AlAs₂In₅P₄ (space group P3m1) | DFT-PBEsol (remark: doubtful: the gap is so narrow that the bands may be inverted) | harmonic average of the effective mass of holes over crystal directions: 0.088 mₑ